We ran HSE06 on gamma-PbGe₄O₉ and found that its calculated band gap is 5.3 eV.